First-principles data

m-HfO2(001) on a-SiO2, Si atom (bonded to 1 H at 1.46 Å and 3 O at 1.60 to 1.62 Å; bonded to the added H; 2.7 Å into the amorphous SiO2 from the interface) at interstitial H (charge -1; 4.1 Å into the amorphous SiO2 from the interface) in a stack by PBEsol ΔSCF on HSE06 geometries (remark: atoms' shifts narrowly missed their lab check; one small model of the interface; the frozen core made Si's shifts 12% too large in test molecules) => XPS binding-energy shift of Si 2p from the same atom's defect-free value -0.66 eV, Si 2p chemical shift due to initial-state effects, relative to the same atom in the defect-free system -0.75 eV, final-state contribution to the Si 2p core-level shift relative to the same atom without the defect 0.09 eV
single Al atom adsorbed on monolayer WSe2 by PBEsol (remark: the same calculation in r2SCAN+rVV10 missed its lab check on barriers; the program warned about an electronic state) => lowest hopping diffusion barrier 0.235 eV
Si [Fd-3m, No. 227], Si-site Ru at a perfect (undissociated) screw dislocation, Burgers vector 1/2⟨110⟩, line along ⟨110⟩, core structure: glide set, reconstructed with a double period, one defect per 15.4 Å of line by r2SCAN => distance between ruthenium and its closest atom in the bulk, charge 0 2.31 Å, Löwdin atomic charge on Ru in the bulk (q = 0) 0.07 e, bulk defect relaxation volume (q = 0) -2.9 Å3
amorphous InGaZnO_x (In/Ga/Zn molar ratio 4/1/1), O atom (bonded to 2 In and 1 Zn; 2.53 Å from the defect) at an O vacancy holding two H (charge +2; as one H on metal and a hydroxyl; the missing O was bonded to 3 In; nearest metals In at 2.1 Å, In at 2.1 Å, In at 2.2 Å, In at 3.0 Å and In at 3.5 Å) by r2SCAN (remark: not checked against measurements; a learned potential made the glass; the structure isn't a minimum in HSE06; without the cell's charged background, about 0.2 eV higher per unit of positive charge; with the core hole its sign may differ) => O 1s XPS binding energy shift (initial-state approximation) referenced to the mean of all O sites in the defect-free film 0.49 eV, O 1s binding energy shift in the initial-state approximation, relative to the same atom without the defect 0.50 eV